Computed values

monoclinic K₂MoSe₄ (P2₁/m, no. 11) by an optimally tuned hybrid (PBE-based, with a spin-orbit correction) => calculated difference between the minimum direct gap and the fundamental gap with the optimally tuned hybrid functional 0.10 eV
monoclinic Ba₂TaN₃ (C2/c, no. 15) by an optimally tuned hybrid (PBE-based, with a spin-orbit correction) => calculated difference between the minimum direct gap and the fundamental gap with the optimally tuned hybrid functional 0.01 eV
orthorhombic RbGeBr₃ (rubidium germanium tribromide) (Pna2₁, no. 33) by an optimally tuned hybrid (PBE-based, with a spin-orbit correction) => calculated difference between the minimum direct gap and the fundamental gap with the optimally tuned hybrid functional 0.00 eV
SrIF (P63/mmc) by an optimally tuned hybrid (PBE-based, with a spin-orbit correction) => calculated difference between the minimum direct gap and the fundamental gap with the optimally tuned hybrid functional 0.00 eV
orthorhombic NaAlSiS₄ (I222, no. 23) by an optimally tuned hybrid (PBE-based) => calculated difference between the minimum direct gap and the fundamental gap with the optimally tuned hybrid functional 0.00 eV, tuned fraction of short-range exact exchange 38.6 %, Wannier spread Ω of the orbital used for tuning 1.80 Å²
tetragonal K₂CdCl₂F₂ (I4/mmm, no. 139) by an optimally tuned hybrid (PBE-based, with a spin-orbit correction) => calculated difference between the minimum direct gap and the fundamental gap with the optimally tuned hybrid functional 0.15 eV
g-tricarbon tetranitride (P6̄m2, no. 187) by an optimally tuned hybrid (PBE-based) => calculated difference between the minimum direct gap and the fundamental gap with the optimally tuned hybrid functional 0.00 eV, tuned fraction of short-range exact exchange 27.3 %, Wannier spread Ω of the orbital used for tuning 0.90 Å²
tetragonal Cu₂BeGeS₄ (I4̄2m, no. 121) by an optimally tuned hybrid (PBE-based, with a spin-orbit correction) => calculated difference between the minimum direct gap and the fundamental gap with the optimally tuned hybrid functional 0.08 eV
monoclinic KNaSe₂S (P2₁, no. 4) by an optimally tuned hybrid (PBE-based, with a spin-orbit correction) => calculated difference between the minimum direct gap and the fundamental gap with the optimally tuned hybrid functional 0.20 eV
rhombohedral LaSnSbO₆ (R3, no. 146) by an optimally tuned hybrid (PBE-based, with a spin-orbit correction) => calculated difference between the minimum direct gap and the fundamental gap with the optimally tuned hybrid functional 0.15 eV
trigonal Tl₂TeO₃ (thallium(I) tellurite) (P3, no. 143) by an optimally tuned hybrid (PBE-based, with a spin-orbit correction) => calculated difference between the minimum direct gap and the fundamental gap with the optimally tuned hybrid functional 0.82 eV
K2TeS2 (Cmc21) by an optimally tuned hybrid (PBE-based, with a spin-orbit correction) => calculated difference between the minimum direct gap and the fundamental gap with the optimally tuned hybrid functional 0.10 eV
monoclinic Hg₂WO₄ (mercury(I) tungstate) (C2/c, no. 15) by an optimally tuned hybrid (PBE-based, with a spin-orbit correction) => calculated difference between the minimum direct gap and the fundamental gap with the optimally tuned hybrid functional 0.14 eV
rhombohedral Th₃N₄ (trithorium tetranitride) (R3̄m, no. 166) by an optimally tuned hybrid (PBE-based, with a spin-orbit correction) => calculated difference between the minimum direct gap and the fundamental gap with the optimally tuned hybrid functional 0.49 eV
rhombohedral K₂Pd(OH)₆ (R3̄, no. 148) by an optimally tuned hybrid (PBE-based, with a spin-orbit correction) => calculated difference between the minimum direct gap and the fundamental gap with the optimally tuned hybrid functional 0.00 eV
delafossite copper indium oxide (R3̄m, no. 166) by an optimally tuned hybrid (PBE-based, with a spin-orbit correction) => calculated difference between the minimum direct gap and the fundamental gap with the optimally tuned hybrid functional 0.95 eV
triclinic CsK₂As₇P₄ (P1, no. 1) by an optimally tuned hybrid (PBE-based, with a spin-orbit correction) => calculated difference between the minimum direct gap and the fundamental gap with the optimally tuned hybrid functional 0.09 eV
chalcopyrite BeCN₂ by an optimally tuned hybrid (PBE-based) => calculated difference between the minimum direct gap and the fundamental gap with the optimally tuned hybrid functional 0.00 eV, tuned fraction of short-range exact exchange 29.5 %, Wannier spread Ω of the orbital used for tuning 1.12 Å²
SrTiCl6 (P1) by an optimally tuned hybrid (PBE-based, with a spin-orbit correction) => calculated difference between the minimum direct gap and the fundamental gap with the optimally tuned hybrid functional 0.05 eV
monoclinic RbHgCrO₄ (C2/m, no. 12) by an optimally tuned hybrid (PBE-based, with a spin-orbit correction) => calculated difference between the minimum direct gap and the fundamental gap with the optimally tuned hybrid functional 0.04 eV
Cs2HfCl6 (Fm-3m) by an optimally tuned hybrid (PBE-based, with a spin-orbit correction) => calculated difference between the minimum direct gap and the fundamental gap with the optimally tuned hybrid functional 0.00 eV
monoclinic ordered Mg₀.₅Cd₀.₅S₂C₂N₂ (P2₁, no. 4) by an optimally tuned hybrid (PBE-based, with a spin-orbit correction) => calculated difference between the minimum direct gap and the fundamental gap with the optimally tuned hybrid functional 0.00 eV
β-silver tetraiodomercurate(II) by an optimally tuned hybrid (PBE-based, with a spin-orbit correction) => calculated difference between the minimum direct gap and the fundamental gap with the optimally tuned hybrid functional 0.00 eV
tetragonal KInTe₂ (I4/mcm, no. 140) by an optimally tuned hybrid (PBE-based, with a spin-orbit correction) => calculated difference between the minimum direct gap and the fundamental gap with the optimally tuned hybrid functional 0.41 eV
CrO3 (Ama2) by an optimally tuned hybrid (PBE-based) => calculated difference between the minimum direct gap and the fundamental gap with the optimally tuned hybrid functional 0.08 eV, tuned fraction of short-range exact exchange 16.8 %, Wannier spread Ω of the orbital used for tuning 1.01 Å²
CaZn2N2 (P-3m1) by an optimally tuned hybrid (PBE-based, with a spin-orbit correction) => calculated difference between the minimum direct gap and the fundamental gap with the optimally tuned hybrid functional 0.00 eV
MgHgO2 (P63/mmc) by an optimally tuned hybrid (PBE-based, with a spin-orbit correction) => calculated difference between the minimum direct gap and the fundamental gap with the optimally tuned hybrid functional 0.29 eV
CuAlGe2As4 (I-4) by an optimally tuned hybrid (PBE-based, with a spin-orbit correction) => calculated difference between the minimum direct gap and the fundamental gap with the optimally tuned hybrid functional 0.05 eV
orthorhombic CsInSCl₂ (Pnma, no. 62) by an optimally tuned hybrid (PBE-based, with a spin-orbit correction) => calculated difference between the minimum direct gap and the fundamental gap with the optimally tuned hybrid functional 0.06 eV
trigonal Li₂ThN₂ (P3̄m1, no. 164) by an optimally tuned hybrid (PBE-based, with a spin-orbit correction) => calculated difference between the minimum direct gap and the fundamental gap with the optimally tuned hybrid functional 0.20 eV
monoclinic Li₃AgCr₂O₈ (C2/m, no. 12) by an optimally tuned hybrid (PBE-based, with a spin-orbit correction) => calculated difference between the minimum direct gap and the fundamental gap with the optimally tuned hybrid functional 0.00 eV
BaSb2Xe5F22 (Fmmm) by an optimally tuned hybrid (PBE-based, with a spin-orbit correction) => calculated difference between the minimum direct gap and the fundamental gap with the optimally tuned hybrid functional 0.13 eV